{"formula": "beta-Ga2O3", "sg": "C2/m", "case": "vacancy on Ga's site, octahedral Ga site, charge -3", "xc": "r²SCAN + T-matrix", "remark": "not checked against measurements; the defect's scattering is probably a little low; a charged defect's resonance can depend on the cell's size; a lower structure may have been missed; this charge state may not be the stable one", "lowest frequency of resonant phonon scattering, identified from phase shifts, sharp or broad [THz]": 3.1}
{"formula": "argutite (GeO2)", "case": "germanium-site chromium, net magnetization 1 μB (q = +1), 2 μB (q = 0)", "xc": "DD-r²SCAN", "(1+/0) CTL above the VBM [eV]": 0.39, "donor ionization energy (1+/0) [eV]": 4.61}
{"formula": "diamond-cubic Ge", "sg": "Fd-3m", "case": "S on Ge's site next to interstitial H, in its lowest form at each charge", "xc": "r²SCAN", "minimum principal component of the elastic dipole tensor, charge state +1, Fermi level at the valence band maximum (positive for expansion) [eV]": 0.9, "middle eigenvalue of the elastic dipole tensor, charge state +1, E_F at the valence band maximum (positive for lattice expansion) [eV]": 0.9, "highest principal component of the elastic dipole tensor, P_max (charge state +1, Fermi level at the valence band maximum, positive for expansion of the host) [eV]": 13.2}
{"formula": "hydroxyl-terminated monoclinic HfO2(-111) with 2.3 terminal and 2.3 bridged OH per nm²", "case": "band of the bend of CH bonded to two C and Hf (mixed with the C-C stretch of CH bonded to two C and Hf; the 3rd highest in wavenumber of 6 such; 4 modes per cell) at the reacting site after the step O-H* + HfCp2Cl2 → O-Hf(C5H5)2Cl* + HCl, simulation cell of 1.3 nm²", "xc": "rev-vdW-DF2", "remark": "not checked against measurements; the product may have lower forms", "IR intensity per cell with the field normal to the surface [km/mol]": 1.9}
{"formula": "(CH3)3CNH2* → (CH3)3CNH* + H* on acac-precovered Mo(110) (2.3 acac/nm²)", "case": "1.75 nm² cell, acac: acetylacetonate", "xc": "optB88-vdW//rev-vdW-DF2", "remark": "the same calculation in rev-vdW-DF2 missed its lab check on clean surfaces' barriers; the layer has a lower arrangement that the search missed; the barrier may be too high, as the path starts above the reactants' lowest state; any barrier to entering the layer is left out", "transition-state energy relative to the gas-phase reactant [eV]": 0.19}
{"formula": "amorphous InGaZnO4", "case": "reaction Ga-O + CH3OH → Ga-OCH3 + H-O of one molecule with one Ga-O bond, at one 1.85 Å bond picked as typical, with the attacked Ga bonded to 4 O, and the leaving O to 1 Ga, 1 Zn and 1 In at angles of 112° and 119° to the bond", "xc": "PBE0-D3(BJ) on r²SCAN+rVV10 geometries", "remark": "the same calculation in r2SCAN+rVV10 missed its lab check on reaction energies; a learned potential made the glass; other bonds change too; the search is unsure in glasses with a metal; the molecule falls apart with no barrier; the attacked bond doesn't fully break", "ΔE_rxn (vs. free molecule + empty glass, negative = favourable) [eV]": 1.96}
{"formula": "CH2OH on Ru(0001) with 1.9 chd nm⁻² preadsorbed", "case": "1.59 nm² cell, chd: 1,3-cyclohexadiene", "xc": "optB88-vdW//rev-vdW-DF2", "remark": "the same calculation in rev-vdW-DF2 missed its lab check on clean surfaces; the clean surface's cell may differ in width", "ΔΔE_ads vs. clean surface (positive = weaker binding) [eV]": 0.15}
{"formula": "wurtzite AlN", "case": "interstitial nitrogen next to interstitial nitrogen, charge 0, C1 symmetry, local vibrational mode: the 3rd highest of 3", "xc": "r²SCAN", "ω_harm [cm-1]": 1061, "harmonic wavenumber ν̃ with both of the defect's nitrogen-14 atoms replaced by nitrogen-15 [cm-1]": 1042, "harmonic frequency with ¹⁵N substituted for ¹⁴N at an N site 1.39 Å from the defect N atom [cm-1]": 1047}